Formula & Symmetry & Case & Functional & Remark & Result \\
\hline
the aqueous cleavage of the Si-O bond of Si(OH)3-OAl(OH)2(H2O) (a cluster model of a silicate of Al) by acid hydrolysis with H3O⁺ & - & 3 further explicit waters, etchant at 1 mol/L, associative path & B3LYP-D4/C-PCM & this method missed its lab check; the metal has fewer neighbors than in many solids, so may react far more easily than its film; the metal may hold too few waters; forms with a further bridge, which can be much lower, were left out & Gibbs free energy rise ΔG (25 °C, between the two barrier-defining points of ωB97M-V) 99.7 kJ/mol \\
otherwise hydrogen-covered silicon (110) surface & - & reaction SnH4(g) → SnH3* + H* (dissociative adsorption) at two bonded surface atoms (bare Si and bare Si), 1.25 nm² cell & RPBE//r²SCAN+rVV10 & not checked against measurements & adsorption energy before reaction, E(adsorbed) − E(separated) -0.02 eV; energy of the product relative to the separated reactants -1.94 eV \\
silicon vacancy defect on the (011)-oriented surface of MnP-type IrSi terminated by Si atoms & - & ideal cut, lowest-energy termination & DFT (PBEsol) & the same calculation in r2SCAN missed its lab check on pure metals' adatoms; the perfect crystal would probably distort at 0 K; the crystal distorts easily, so it may depend on the cell; may not be converged with the cell's size & E$_f$ + E$_m$, diffusion ⊥ [100], stoichiometric, 300 °C 2.80 eV \\
amorphous indium zinc oxide with an atomic In:Zn ratio of 1:5 & - & O atom (bonded to 4 Zn; 3.44 Å from the defect) at interstitial H (charge -1; as H on metal; nearest metals Zn at 1.7 Å, Zn at 1.9 Å, Zn at 2.3 Å, Zn at 2.6 Å and Zn at 3.1 Å) & HSE06 on r²SCAN geometries & such values missed their lab check; a learned potential made the glass; usually not the lowest form at this charge & ¹⁷O quadrupolar coupling constant C_Q -2.14 MHz \\
Ti at the bcc Mo Σ11 (332)[1$\bar{1}$0] symmetric tilt boundary & - & substituting on the most open Mo site, one solute atom per 0.93 nm² & r2SCAN meta-GGA & this method missed its lab check & ΔE$_{seg}$ (bulk Mo substitutional reference, negative = exothermic segregation) 0.10 eV \\
gas-phase dissociation TaCl5(SMe2) → TaCl4(SMe2) + Cl & - & - & B2GP-PLYP-D3(BJ)//ωB97X-D3(BJ) & not checked against measurements & bond dissociation energy (BDE) at 0 K 3.73 eV \\
gas-phase reaction TaCl(OH)4 → TaCl(OH)3 + OH & - & - & CCSD(T)//PBE0-D3(BJ) & not checked against measurements & bond dissociation energy at 298 K (as an enthalpy) 473.1 kJ/mol \\
diamond-cubic Ge & Fd-3m & interstitial Na, in the growth that favours it most, with chemical potentials relative to the elements of -0.42 eV for Na & r²SCAN with HSE06 band edges & an unsure finite-size correction; a lower state may be missing; not checked against measurements & E$_f$(q = +1, E$_F$ = E$_{VBM}$) 1.09 eV; formation energy ΔE$_f$ with the Fermi level at the center of the bandgap 1.47 eV \\